PBEsol run on neighboring F–Y pair with F in fourfold coordination in 2 nm of HfO2 atop 1.4 nm of SiO2 finished: equivalent oxide thickness = 1.85 nm